Computed values

Sb_3 on hydroxylated α-Al2O3(0001) (15.3 bridging OH nm⁻²) (lowest-energy isomer identified, without surface reaction) was studied in DFT (PBEsol) (remark: the same calculation in r2SCAN+rVV10 missed its lab check; the flat form isn't level), where its binding energy per atom against isolated adatoms (positive if bound) equals 1.69 eV, its energy to detach one atom as an isolated adatom equals 2.35 eV and its binding energy per atom against free atoms (positive if bound) equals 2.29 eV.
Zr_Si in NiSi(111) (Ni/Si-terminated, site depth 2.5 Å) (shortest axis b, longest axis c) was studied in BEEF-vdW on rescaled rev-vdW-DF2 geometries (remark: the same calculation in rev-vdW-DF2 missed its lab check on pure metals; a whole plane shifted sideways, so it may depend on the slab's size), where its substitution energy (Zr taken from solid Zr, Si returned to solid Si) equals 0.00 eV and its segregation energy (from the like site 4.9 Å deep, negative if this site is favored) equals -0.52 eV.
A freestanding (101) thin film (t = 0.45 nm) of Al3 Hf1 in I4/mmm (Al3Ti-type (D022), 5 atomic planes, Al termination on both sides, truncated 0.90 Å above the next Al layer) was studied in r2SCAN meta-GGA (remark: this method missed its lab check on elements' work functions), where its work function equals 4.03 eV.
A Zn atom (bonded to 4 O at 1.94 to 2.02 Å) (the higher in coupling of 2 such) in Ga-Zn-O in the amorphous phase (Ga:Zn at. ratio 1:2) (quenched sample no. 7, free of defects) was studied in LAK on r²SCAN geometries (remark: such values missed their lab check; a learned potential made the glass), where its quadrupole coupling C_Q of ⁶⁷Zn equals 26.1 MHz.
Within r2SCAN meta-GGA, an O atom (bonded to 4 In; 3.30 Å from the defect) at an O vacancy holding one H (charge -1; as H on metal; the missing O was bonded to 1 In, 1 Ga and 1 Zn; nearest metals Ga at 1.8 Å, Zn at 1.9 Å, Zn at 2.5 Å, In at 2.7 Å and Ga at 3.6 Å) in In-Ga-Zn oxide (amorphous, 2:1:2 metal atomic ratio) (remark: such values missed their lab check; a learned potential made the glass; it may ionize in a larger cell; metals trap two of the electrons, and in HSE06 such forms are almost never as stable as charge +1) is found to have a quadrupole coupling C_Q of ¹⁷O of -2.49 MHz and a field-gradient asymmetry η of 0.45.
a short-circuited RuO2(100)/Hf0.5Zr0.5O2(001)/RuO2(100) capacitor with a polar Pca2_1 film and O-terminated electrodes (8 cation planes thick, ordered alloy, rutile RuO2 strained to fit the film, abrupt single-domain model, polarization counted from cubic fluorite, with 1/2 H added for each outermost cation at its top interface, polarized toward the top interface) was studied in r²SCAN+rVV10 (remark: not checked against measurements; an electrode reconstructed), where its out-of-plane polarization in the film's middle as a share of the bulk's equals 71 %.
A Zn_i center in Mo1 P1 in P-6m2 was studied in PBEsol on r²SCAN geometries (remark: not checked against measurements), where its solution energy (against bulk Zn) equals 4.55 eV.
Within HSE06 on r²SCAN+rVV10 geometries, a bilayer of WSiGeN4 (N-Ge-N-W-N-Si-N from the bottom) on MoSi2N4 in AbBcBbA BaAcAaB stacking (bottom-up stacking notation, uppercase anions, strained into a commensurate 1×1 cell) (remark: not checked against measurements) is found to have a calculated band gap of 2.14 eV.
Within HISS, C on O's site next to interstitial Cu in alpha-quartz SiO2 in P3221 (net spin 2 μB at charge +1 and 1 μB at charge 0) (remark: the spin is unsure; this method missed its lab check) is found to have a transition level above valence band (+1/0) of 3.82 eV and a transition level below conduction band (+1/0) of 5.15 eV.
An In atom (neighbours O at 2.10, 2.10, 2.31, 2.32 and 2.48 Å; H at 1.85 Å; nearest metal In at 3.25 Å; 1.85 Å from the defect) at an O vacancy holding one H (charge +1; as H on metal; the missing O was bonded to 4 In; nearest metals In at 2.3 Å, In at 2.4 Å, In at 2.5 Å, In at 2.5 Å and In at 3.0 Å) in amorphous In2O3 was studied in r2SCAN meta-GGA (remark: not checked against measurements; a learned potential made the glass; without the cell's charged background, about 0.2 eV higher per unit of positive charge; with the core hole its sign may differ), where its initial-state In 1s binding-energy shift (relative to its element's mean in the defect-free film) equals 0.26 eV and its initial-state In 1s binding-energy shift (relative to the same atom without the defect) equals -0.11 eV.
Ta on W's site next to a vacancy of S in 2H-WS2 in P63/mmc (2H polytype, at the measured lattice, charge -1) was studied in r2SCAN meta-GGA (remark: such values missed their lab check, which had only other elements), where its initial-state W 4f binding-energy shift from the perfect crystal (mean over 2 atoms 2.5 Å from the defect's centre) equals -0.62 eV, its initial-state S 2p binding-energy shift from the perfect crystal (mean over 2 atoms 2.5 Å from the defect's centre) equals -0.71 eV, its initial-state S 2p binding-energy shift from the perfect crystal (one atom 2.6 Å from the defect's centre) equals -0.86 eV, its initial-state S 2p binding-energy shift from the perfect crystal (mean over 2 atoms 3.3 Å from the defect's centre) equals -0.42 eV, its initial-state W 4f binding-energy shift from the perfect crystal (mean over 2 atoms 3.4 Å from the defect's centre) equals -0.48 eV and its initial-state S 2p binding-energy shift from the perfect crystal (mean over 2 atoms 3.4 Å from the defect's centre) equals -0.66 eV.
the bond-breaking step CH3OH* → CH2OH* + hydrogen adatom on rhodium (111) with a preadsorbed PF3 density of 3.0 nm⁻² (lateral cell area: 1.01 nm²) was studied in optB88-vdW//rev-vdW-DF2 (remark: the same calculation in rev-vdW-DF2 missed its lab check on clean surfaces' barriers; any barrier to entering the layer is left out), where its energy of the transition state relative to the gas-phase reactant equals -0.08 eV.